First-principles data

Calculations on tetragonal Co5Ni4Pt4(101) (space group I4/m, no. 87) (10.2 Å thick) with r2SCAN yield a magnetic moment of 1.14 μB per atom.
With r2SCAN, we obtain for tetragonal BFe2SiY(100) (space group I4mm, no. 107) (5.6 Å thick) a magnetic moment of 0.79 μB per atom.
With r2SCAN, we obtain for rhombohedral Ni7Pd(11-20) (space group R-3m, no. 166) (3.8 Å thick) a magnetic moment of 0.76 μB per atom.
With PBEsol, we obtain for rhombohedral CoMn3Si2V2(11-20) (space group R3m, no. 160) (5.9 Å thick) (remark: doubtful) a magnetic moment of 0.36 μB per atom.
With HISS, we obtain for the (11-20) surface of hexagonal perovskite RbCoCl3 (space group P63/mmc) (10.4 Å film) a magnetic moment of 0.60 μB per atom.
Calculations on the (100) surface of CaCo2B2N (space group I4/mmm) (3.4 Å film) with r2SCAN yield a magnetic moment of 0.42 μB per atom.
With PBEsol, we obtain for a film, in (001) orientation, of LuSn2 (approx. thickness 8 Å, Dy instead of the outermost Lu) a magnetic moment of 0.77 μB per atom.
With PBEsol, we obtain for orthorhombic Au3Pd3V2 (space group Fmmm, no. 69) a magnetic moment of 0.65 μB per atom.
With HSE06, we obtain for tetragonal BiINdO4Sb (space group I4/mmm, no. 139) a magnetic moment of 0.38 μB per atom.
With HISS, we obtain for trigonal CrO6OsTl (space group P312, no. 149) a magnetic moment of 0.33 μB per atom.
Calculations on Ta2VO6 (space group P-31m) with PBEsol yield a magnetic moment of 0.33 μB per atom.
Calculations on MnZn2N3 (space group Cmc21) with HSE03 (remark: not the ground state) yield a magnetic moment of 0.33 μB per atom.
With PBEsol, we obtain for the (11-20) surface of NaLiCuF6 (space group P312) (7.5 Å film) (remark: doubtful: this method may have relaxed the cell to another structure than the given one) a magnetic moment of 0.12 μB per atom.
Calculations on hexagonal BaFe2H6(10-11) (space group P6/mmm, no. 191) (12.3 Å thick) with r2SCAN+rVV10 yield a magnetic moment of 0.57 μB per atom.
With HSE06, we obtain for hexagonal CoFeSi (space group P-62m, no. 189) a magnetic moment of 1.09 μB per atom.
With r2SCAN, we obtain for orthorhombic CdMnPdTi (space group Pmmm, no. 47) (remark: doubtful) a magnetic moment of 0.45 μB per atom.
Calculations on Mg4Zn2CoNiF16 (space group P-1) with r2SCAN yield a magnetic moment of 0.21 μB per atom.
With HSE06, we obtain for monoclinic Co5Pt2 (space group C2/m, no. 12) a magnetic moment of 1.60 μB per atom.
Calculations on monoclinic Ca2F8Rh(100) (space group C2/m, no. 12) (9.0 Å thick) with r2SCAN yield a magnetic moment of 0.09 μB per atom.
With PBEsol, we obtain for orthorhombic diiron carbide(010) (space group Pbcm, no. 57) (7.3 Å thick) a magnetic moment of 1.01 μB per atom.
Calculations on monoclinic MnNi3Pd (space group Cm, no. 8) with GAM yield a magnetic moment of 1.16 μB per atom.
Calculations on Fe2Co3Sb4 (space group Cm) with SOGGA yield a magnetic moment of 0.45 μB per atom.
With HSE06, we obtain for triclinic Cr2GeS4Se2V (space group P1, no. 1) a magnetic moment of 0.71 μB per atom.
Calculations on a sheet of MnTe2 (space group P-3m1) (1 layer) with LDA yield a magnetic moment of 0.77 μB per atom.